Computed values

[r2SCAN with a full core hole] amorphous InGaZnO4, O atom (of a hydroxyl; neighbours Ga at 1.86 Å (which has 4 O), Zn at 2.04 Å (4 O), Zn at 2.48 Å (5 O); H at 0.985 Å; 0.99 Å from the defect) at interstitial H (charge +1; as a hydroxyl; nearest metals Zn at 2.3 Å, Ga at 2.5 Å, Zn at 2.6 Å, Ga at 2.7 Å and Zn at 3.4 Å) (remark: such values missed their lab check; a learned potential made the glass): shift of the onset of the O K-edge absorption (relative to the same atom without the defect) = 2.01 eV, shift of the centroid of the O K-edge absorption (relative to the same atom without the defect) = 0.79 eV
[r2SCAN with half a core hole] amorphous In-Ga mixed oxide with a molar In-to-Ga ratio of 1:1, O atom (of a hydroxyl; neighbours Ga at 1.92 Å (which has 5 O), In at 2.21 Å (6 O), In at 2.52 Å (6 O); H at 0.969 Å; 0.97 Å from the defect) at interstitial H (charge +1; as a hydroxyl; nearest metals Ga at 2.4 Å, In at 2.6 Å, Ga at 2.9 Å, In at 3.0 Å and In at 3.2 Å) (remark: such values missed their lab check; a learned potential made the glass): shift of the onset of the O K-edge absorption (relative to the same atom without the defect) = 2.61 eV, shift of the centroid of the O K-edge absorption (relative to the same atom without the defect) = 1.56 eV
[r2SCAN with a full core hole] a-InGaZnO (In:Ga:Zn = 3:1:2), O atom (neighbours Zn at 1.97 Å (which has 4 O), Zn at 2.02 Å (4 O), In at 2.08 Å (5 O), Zn at 2.10 Å (5 O); 2.47 Å from the defect) at an O vacancy (charge +2; the missing O was bonded to 2 In and 2 Zn; nearest metals Zn at 2.1 Å, In at 2.4 Å, In at 2.5 Å, Zn at 2.5 Å and In at 3.2 Å) (remark: such values missed their lab check; a learned potential made the glass): shift of the onset of the O K-edge absorption (relative to the same atom without the defect) = 0.20 eV, shift of the centroid of the O K-edge absorption (relative to the same atom without the defect) = -0.08 eV
[r2SCAN with half a core hole] amorphous In-Ga-Zn oxide (In:Ga:Zn = 4:2:3), O atom (neighbours Ga at 1.82 Å (which has 4 O), Ga at 1.85 Å (4 O), In at 2.07 Å (5 O); 2.33 Å from the defect) at an O vacancy (charge +2; the missing O was bonded to 2 In, 1 Ga and 1 Zn; nearest metals Ga at 2.0 Å, In at 2.1 Å, In at 2.5 Å, Zn at 2.6 Å and Zn at 3.2 Å) (remark: such values missed their lab check; a learned potential made the glass): shift of the onset of the O K-edge absorption (relative to the same atom without the defect) = 0.25 eV, shift of the centroid of the O K-edge absorption (relative to the same atom without the defect) = 0.43 eV
[LAK with a full core hole on r2SCAN geometries] a-InGaZnO (In:Ga:Zn = 5:1:3), O atom (neighbours Zn at 1.97 Å (which has 4 O), In at 2.13 Å (5 O), In at 2.22 Å (4 O), In at 2.35 Å (6 O); 2.66 Å from the defect) at an O vacancy (charge 0; the missing O was bonded to 3 In and 1 Ga; nearest metals In at 2.0 Å, In at 2.1 Å, In at 2.3 Å, Ga at 2.6 Å and In at 3.5 Å) (remark: such values missed their lab check; a learned potential made the glass; it may ionize in a larger cell): shift of the onset of the O K-edge absorption (relative to the same atom without the defect) = -0.55 eV, shift of the centroid of the O K-edge absorption (relative to the same atom without the defect) = -0.34 eV
[r2SCAN with half a core hole] a-InGaZnO (In:Ga:Zn = 3:1:1), O atom (of those within 4 Å) whose 1s level changes most at an O vacancy (charge +2) (remark: such values missed their lab check; a learned potential made the glass; some sites aren't minima in HSE06; some sites include a lasting rearrangement of the glass): shift of the onset of the O K-edge absorption (relative to the same atom without the defect, mean over 16 sites) = -0.17 eV, shift of the onset of the O K-edge absorption (relative to the same atom without the defect, lowest of 16 sites) = -0.78 eV, shift of the onset of the O K-edge absorption (relative to the same atom without the defect, highest of 16 sites) = 0.35 eV, scatter (1σ) of the shift of the onset of the O K-edge absorption (over 16 sites) = 0.37 eV, shift of the onset of the O K-edge absorption (relative to the same atom without the defect, mean over the 3 sites where it's bonded to 2 In and 1 Ga) = -0.07 eV, shift of the onset of the O K-edge absorption (relative to the same atom without the defect, mean over the 3 sites where it's bonded to 3 In) = -0.22 eV
[r2SCAN with a full core hole] amorphous In-Zn oxide (In:Zn = 1:3), O atom (of those within 4 Å) whose 1s level changes most at an O vacancy (charge 0) (remark: such values missed their lab check; a learned potential made the glass; most sites may ionize in a larger cell; some sites aren't minima in HSE06; some sites include a lasting rearrangement of the glass): shift of the onset of the O K-edge absorption (relative to the same atom without the defect, mean over the 3 sites where it's bonded to 3 In and 1 Zn) = -0.47 eV, shift of the onset of the O K-edge absorption (relative to the same atom without the defect, mean over the 8 sites where it's bonded to 1 In and 3 Zn) = -0.31 eV, shift of the onset of the O K-edge absorption (relative to the same atom without the defect, mean over the 3 sites where it's bonded to 4 Zn) = -0.11 eV, shift of the centroid of the O K-edge absorption (relative to the same atom without the defect, mean over 16 sites) = -0.02 eV, shift of the centroid of the O K-edge absorption (relative to the same atom without the defect, lowest of 16 sites) = -0.34 eV, shift of the centroid of the O K-edge absorption (relative to the same atom without the defect, highest of 16 sites) = 0.13 eV
[LAK with a full core hole on r2SCAN geometries] amorphous In-Ga mixed oxide with a molar In-to-Ga ratio of 3:1, O atom (neighbours Ga at 1.91 Å (which has 5 O), Ga at 1.93 Å (5 O), In at 2.13 Å (5 O); 3.03 Å from the defect) at an O vacancy (charge 0; the missing O was bonded to 1 In and 2 Ga; nearest metals Ga at 2.0 Å, In at 2.0 Å, Ga at 2.7 Å, Ga at 3.2 Å and In at 3.5 Å) (remark: such values missed their lab check; a learned potential made the glass): shift of the onset of the O K-edge absorption (relative to the same atom without the defect) = 0.24 eV, shift of the centroid of the O K-edge absorption (relative to the same atom without the defect) = 0.05 eV